r2SCAN run on Mg5NiAg (P4/mmm, tetragonal) finished: Ni 3d partial density of states at the Fermi level per eV per Ni atom = 0.46, Ag 4d partial density of states at the Fermi level per eV per Ag atom = 0.023
r2SCAN run on Ta2Nb8Rh (C2/m, monoclinic) finished: Ta 5d partial density of states at the Fermi level per eV per Ta atom = 0.95, Nb 4d partial density of states at the Fermi level per eV per Nb atom = 0.86, Rh 4d partial density of states at the Fermi level per eV per Rh atom = 0.31
r2SCAN run on Ca2RuZn6 (P-3m1) finished: Ca 3d partial density of states at the Fermi level per eV per Ca atom = 0.40, Ru 4d partial density of states at the Fermi level per eV per Ru atom = 0.80, Zn 3d partial density of states at the Fermi level per eV per Zn atom = 0.009
r2SCAN run on Ca3In2 (P42/mnm, tetragonal) finished: Ca 3d partial density of states at the Fermi level per eV per Ca atom = 0.46, In 5s partial density of states at the Fermi level per eV per In atom = 0.028, In 5p partial density of states at the Fermi level per eV per In atom = 0.55
r2SCAN run on Sc5GeBi2 (Pnma) finished: Sc 3d partial density of states at the Fermi level per eV per Sc atom = 1.01, Ge 4s partial density of states at the Fermi level per eV per Ge atom = 0.006, Ge 4p partial density of states at the Fermi level per eV per Ge atom = 0.088, Bi 6s partial density of states at the Fermi level per eV per Bi atom = 0.004, Bi 6p partial density of states at the Fermi level per eV per Bi atom = 0.065
r2SCAN run on Ca8Al2Ge (Immm, orthorhombic) finished: Ca 3d partial density of states at the Fermi level per eV per Ca atom = 0.31, Al 3p partial density of states at the Fermi level per eV per Al atom = 0.11, Ge 4s partial density of states at the Fermi level per eV per Ge atom = 0.008, Ge 4p partial density of states at the Fermi level per eV per Ge atom = 0.086
r2SCAN run on Pd3Zn2Si (Cmmm, orthorhombic) finished: Pd 4d partial density of states at the Fermi level per eV per Pd atom = 0.23, Zn 3d partial density of states at the Fermi level per eV per Zn atom = 0.007, Si 3p partial density of states at the Fermi level per eV per Si atom = 0.39
r2SCAN run on La14Co3Au6 (P3m1, trigonal) finished: La 5d partial density of states at the Fermi level per eV per La atom = 1.12, La 4f partial density of states at the Fermi level per eV per La atom = 0.11, Co 3d partial density of states at the Fermi level per eV per Co atom = 0.50, Au 5d partial density of states at the Fermi level per eV per Au atom = 0.053
r2SCAN run on LaRuGa3 (Pm-3m, cubic) finished: La 5d partial density of states at the Fermi level per eV per La atom = 0.46, La 4f partial density of states at the Fermi level per eV per La atom = 0.081, Ru 4d partial density of states at the Fermi level per eV per Ru atom = 0.97, Ga 4s partial density of states at the Fermi level per eV per Ga atom = 0.050, Ga 4p partial density of states at the Fermi level per eV per Ga atom = 0.24
r2SCAN run on Y3Pd7Au2 (R-3m, rhombohedral) finished: Y 4d partial density of states at the Fermi level per eV per Y atom = 0.50, Pd 4d partial density of states at the Fermi level per eV per Pd atom = 0.22, Au 5d partial density of states at the Fermi level per eV per Au atom = 0.057
r2SCAN run on V3AlC (Pnma, orthorhombic) finished: V 3d partial density of states at the Fermi level per eV per V atom = 1.11, Al 3p partial density of states at the Fermi level per eV per Al atom = 0.12, C 2p partial density of states at the Fermi level per eV per C atom = 0.067
r2SCAN run on Mg2Rh5ZnB2 (P4/mbm) finished: Rh 4d partial density of states at the Fermi level per eV per Rh atom = 0.39, Zn 3d partial density of states at the Fermi level per eV per Zn atom = 0.018, B 2p partial density of states at the Fermi level per eV per B atom = 0.16
r2SCAN run on ScNbFe2 (P4/mmm, tetragonal) finished: Sc 3d partial density of states at the Fermi level per eV per Sc atom = 0.24, Nb 4d partial density of states at the Fermi level per eV per Nb atom = 0.22, Fe 3d partial density of states at the Fermi level per eV per Fe atom = 0.25
r2SCAN run on Zr4TiZn (Cmmm, orthorhombic) finished: Zr 4d partial density of states at the Fermi level per eV per Zr atom = 0.76, Ti 3d partial density of states at the Fermi level per eV per Ti atom = 0.80, Zn 3d partial density of states at the Fermi level per eV per Zn atom = 0.012
r2SCAN run on Y6Ni13Al4 (Im-3m, cubic) finished: Y 4d partial density of states at the Fermi level per eV per Y atom = 0.38, Ni 3d partial density of states at the Fermi level per eV per Ni atom = 0.23, Al 3p partial density of states at the Fermi level per eV per Al atom = 0.34
r2SCAN run on Li2CrS3 (C2/c) finished: Cr 3d partial density of states at the Fermi level per eV per Cr atom = 0.43, S 3p partial density of states at the Fermi level per eV per S atom = 0.32
r2SCAN run on CaLa2Sn9 (P4/mmm) finished: Ca 3d partial density of states at the Fermi level per eV per Ca atom = 0.26, La 5d partial density of states at the Fermi level per eV per La atom = 0.46, La 4f partial density of states at the Fermi level per eV per La atom = 0.23, Sn 5s partial density of states at the Fermi level per eV per Sn atom = 0.081, Sn 5p partial density of states at the Fermi level per eV per Sn atom = 0.44
r2SCAN+U run on Li2V18O39 (C2/m, monoclinic) finished: V 3d partial density of states at the Fermi level per eV per V atom = 0.24, O 2p partial density of states at the Fermi level per eV per O atom = 0.033
r2SCAN run on YAgAl (C2/m, monoclinic) finished: Y 4d partial density of states at the Fermi level per eV per Y atom = 0.81, Ag 4d partial density of states at the Fermi level per eV per Ag atom = 0.056, Al 3p partial density of states at the Fermi level per eV per Al atom = 0.43
r2SCAN run on Sc2MgZr2 (P-3m1, trigonal) finished: Sc 3d partial density of states at the Fermi level per eV per Sc atom = 0.74, Zr 4d partial density of states at the Fermi level per eV per Zr atom = 0.81
r2SCAN run on CuAl2S4 (I-42m, tetragonal) finished: Cu 3d partial density of states at the Fermi level per eV per Cu atom = 1.01, Al 3p partial density of states at the Fermi level per eV per Al atom = 0.030, S 3p partial density of states at the Fermi level per eV per S atom = 0.46
r2SCAN run on CaMg2Ge2 (P4/nmm, tetragonal) finished: Ca 3d partial density of states at the Fermi level per eV per Ca atom = 0.14, Ge 4s partial density of states at the Fermi level per eV per Ge atom = 0.028, Ge 4p partial density of states at the Fermi level per eV per Ge atom = 0.49
r2SCAN run on Hf4PtGe (P4/mcc) finished: Hf 5d partial density of states at the Fermi level per eV per Hf atom = 1.01, Pt 5d partial density of states at the Fermi level per eV per Pt atom = 0.15, Ge 4s partial density of states at the Fermi level per eV per Ge atom = 0.036, Ge 4p partial density of states at the Fermi level per eV per Ge atom = 0.16
r2SCAN run on Zr6N5 (C2/m) finished: Zr 4d partial density of states at the Fermi level per eV per Zr atom = 0.57, N 2p partial density of states at the Fermi level per eV per N atom = 0.11
r2SCAN run on Ir7Si (Fm-3m, cubic) finished: Ir 5d partial density of states at the Fermi level per eV per Ir atom = 0.57, Si 3p partial density of states at the Fermi level per eV per Si atom = 0.038
r2SCAN run on LaPd2Sn (P63/mmc, hexagonal) finished: La 5d partial density of states at the Fermi level per eV per La atom = 0.65, La 4f partial density of states at the Fermi level per eV per La atom = 0.082, Pd 4d partial density of states at the Fermi level per eV per Pd atom = 0.27, Sn 5s partial density of states at the Fermi level per eV per Sn atom = 0.026, Sn 5p partial density of states at the Fermi level per eV per Sn atom = 0.82
r2SCAN+rVV10 run on K2TlCeSe4 (P2/m, monoclinic) finished: Tl 6s partial density of states at the Fermi level per eV per Tl atom = 0.43, Tl 6p partial density of states at the Fermi level per eV per Tl atom = 0.010, Ce 5d partial density of states at the Fermi level per eV per Ce atom = 0.16, Ce 4f partial density of states at the Fermi level per eV per Ce atom = 4.87, Se 4p partial density of states at the Fermi level per eV per Se atom = 0.16
r2SCAN run on ScIrSi3 (I4mm, tetragonal) finished: Sc 3d partial density of states at the Fermi level per eV per Sc atom = 0.38, Ir 5d partial density of states at the Fermi level per eV per Ir atom = 0.21, Si 3p partial density of states at the Fermi level per eV per Si atom = 0.16
r2SCAN run on V4ZnGeN2 (P-6m2, hexagonal) finished: V 3d partial density of states at the Fermi level per eV per V atom = 0.79, Zn 3d partial density of states at the Fermi level per eV per Zn atom = 0.013, Ge 4s partial density of states at the Fermi level per eV per Ge atom = 0.016, Ge 4p partial density of states at the Fermi level per eV per Ge atom = 0.13, N 2p partial density of states at the Fermi level per eV per N atom = 0.060
r2SCAN run on TaCrGaC (P-3m1, trigonal) finished: Ta 5d partial density of states at the Fermi level per eV per Ta atom = 0.62, Cr 3d partial density of states at the Fermi level per eV per Cr atom = 0.35, Ga 4s partial density of states at the Fermi level per eV per Ga atom = 0.021, Ga 4p partial density of states at the Fermi level per eV per Ga atom = 0.16, C 2p partial density of states at the Fermi level per eV per C atom = 0.073
r2SCAN run on Zn5GaAl2 (Pbam) finished: Zn 3d partial density of states at the Fermi level per eV per Zn atom = 0.011, Ga 4s partial density of states at the Fermi level per eV per Ga atom = 0.090, Ga 4p partial density of states at the Fermi level per eV per Ga atom = 0.27, Al 3p partial density of states at the Fermi level per eV per Al atom = 0.32
r2SCAN run on LaAu3Zn2 (Cmcm, orthorhombic) finished: La 5d partial density of states at the Fermi level per eV per La atom = 0.83, La 4f partial density of states at the Fermi level per eV per La atom = 0.13, Au 5d partial density of states at the Fermi level per eV per Au atom = 0.048, Zn 3d partial density of states at the Fermi level per eV per Zn atom = 0.006